Calculated properties

Task: estimate the PBEsol result for hexagonal MoNiP (P-62m, #189) (r2SCAN lattice parameters and atomic positions).
Answer: vF (Fermi-surface average) 2.30 ×10⁵ m/s

Q: What does LAK give for NaPt3O4 (Pm-3n) (r2SCAN structure)?
A: The vF (Fermi-surface average) is 8.32 ×10⁵ m/s.

Q: What does PBEsol give for ZrTi2H4 (Fd-3m) (r2SCAN structure) (remark: its Fermi surface is small, so slight doping could change this greatly)?
A: The vF (Fermi-surface average) is 2.59 ×10⁵ m/s.

Task: estimate the PBEsol result for ScNi2Si2 (I4/mmm) (r2SCAN structure).
Answer: vF (Fermi-surface average) 4.66 ×10⁵ m/s

Task: estimate the r²SCAN + SOC result for RhBi3 (Pnma) (r2SCAN structure, axes b < a < c) (remark: without dispersion, so weakly bound layers or chains may lie too far apart).
Answer: vF (Fermi-surface average) 3.88 ×10⁵ m/s

Q: What does LAK give for MgZn2-type HfAl2 (r2SCAN lattice parameters and atomic positions)?
A: The vF (Fermi-surface average) is 4.37 ×10⁵ m/s.

Task: estimate the LAK result for tetragonal LuPd2Si2 (I4/mmm, #139) (r2SCAN lattice parameters and atomic positions).
Answer: vF (Fermi-surface average) 7.18 ×10⁵ m/s

Task: estimate the PBEsol result for LuPd2Ge (Pnma) (r2SCAN structure, axes c < b < a).
Answer: vF (Fermi-surface average) 3.94 ×10⁵ m/s

Q: What does r2SCAN give for SrGaGe (P63/mmc) (r2SCAN structure)?
A: The vF (Fermi-surface average) is 5.00 ×10⁵ m/s.

Task: estimate the HSE06 result for cubic YRuGa3 (Pm-3m, #221) (r2SCAN lattice parameters and atomic positions).
Answer: vF (Fermi-surface average) 5.85 ×10⁵ m/s

Q: What does HSE06 give for tetragonal YRh2Ge2 (I4/mmm, #139) (r2SCAN lattice parameters and atomic positions)?
A: The vF (Fermi-surface average) is 7.44 ×10⁵ m/s.

Task: estimate the r2SCAN result for orthorhombic nickel monophosphide (NiP) (Pbca, #61) (r²SCAN geometry, a < c < b setting).
Answer: vF (Fermi-surface average) 3.53 ×10⁵ m/s

Q: What does LAK give for hexagonal YIr3B2 (P6/mmm, #191) (r2SCAN lattice parameters and atomic positions)?
A: The vF (Fermi-surface average) is 6.05 ×10⁵ m/s.

Task: estimate the HSE06 result for Li2CuSn2 (I41/amd) (r2SCAN structure).
Answer: vF (Fermi-surface average) 9.80 ×10⁵ m/s

Q: What does r2SCAN give for cubic LuPd3 (Pm-3m, #221) (r2SCAN lattice parameters and atomic positions)?
A: The vF (Fermi-surface average) is 6.71 ×10⁵ m/s.

Q: What does LAK give for monoclinic W2As3 (C2/m, #12) (crystal structure from r²SCAN, cell edges b, c, a in order of increasing length)?
A: The vF (Fermi-surface average) is 3.65 ×10⁵ m/s.

Q: What does r²SCAN + SOC give for tetragonal Hf2Cd (I4/mmm, #139) (r2SCAN lattice parameters and atomic positions)?
A: The vF (Fermi-surface average) is 4.62 ×10⁵ m/s.

Q: What does r2SCAN give for tetragonal lanthanum dicarbide (I4/mmm, #139) (r2SCAN lattice parameters and atomic positions)?
A: The vF (Fermi-surface average) is 8.50 ×10⁵ m/s.

Task: estimate the HSE06 result for RuB2 (Pmmn) (r2SCAN structure, axes a < c < b).
Answer: vF (Fermi-surface average) 6.68 ×10⁵ m/s

Task: estimate the HSE06 result for kingstonite (Rh3S4) (after r2SCAN structural relaxation, unit cell with c < a < b).
Answer: vF (Fermi-surface average) 3.54 ×10⁵ m/s

Task: estimate the r2SCAN result for hexagonal Li2Sb (P-62c, #190) (r2SCAN lattice parameters and atomic positions).
Answer: vF (Fermi-surface average) 9.59 ×10⁵ m/s

Q: What does r2SCAN give for orthorhombic VCoB3 (Cmcm, #63) (after r2SCAN structural relaxation, unit cell with c < a < b)?
A: The vF (Fermi-surface average) is 3.64 ×10⁵ m/s.

Q: What does LAK give for δ-gallium (r2SCAN lattice parameters and atomic positions)?
A: The vF (Fermi-surface average) is 10.3 ×10⁵ m/s.

Q: What does LAK give for hexagonal RbAu5 (P6/mmm, #191) (r2SCAN lattice parameters and atomic positions)?
A: The vF (Fermi-surface average) is 9.83 ×10⁵ m/s.

Task: estimate the PBEsol result for hexagonal Mg3In (P63/mmc, #194) (r2SCAN lattice parameters and atomic positions).
Answer: vF (Fermi-surface average) 10.2 ×10⁵ m/s

Q: What does r2SCAN give for LaMg2Ni (Cmcm) (r2SCAN structure, axes a < c < b)?
A: The vF (Fermi-surface average) is 4.07 ×10⁵ m/s.

Q: What does PBEsol give for hexagonal dinickel germanide (Ni2Ge) (P63/mmc, #194) (r2SCAN lattice parameters and atomic positions) (remark: the lattice has imaginary phonons at 295 K in one or more functionals)?
A: The vF (Fermi-surface average) is 4.76 ×10⁵ m/s.

Task: estimate the r²SCAN + SOC result for K4Au7Ge2 (R-3m) (r2SCAN structure).
Answer: vF (Fermi-surface average) 5.64 ×10⁵ m/s

Q: What does PBEsol give for BaNi2P2 (I4/mmm) (r2SCAN structure)?
A: The vF (Fermi-surface average) is 5.16 ×10⁵ m/s.

Q: What does r²SCAN + SOC give for MgCu2-type YPt2 (r2SCAN lattice parameters and atomic positions)?
A: The vF (Fermi-surface average) is 4.52 ×10⁵ m/s.

Task: estimate the LAK result for YPd2O4 (I41/a) (r2SCAN structure).
Answer: vF (Fermi-surface average) 4.40 ×10⁵ m/s

Q: What does r2SCAN give for cubic yttrium dodecaboride (YB12) (Fm-3m, #225) (r2SCAN lattice parameters and atomic positions)?
A: The vF (Fermi-surface average) is 10.9 ×10⁵ m/s.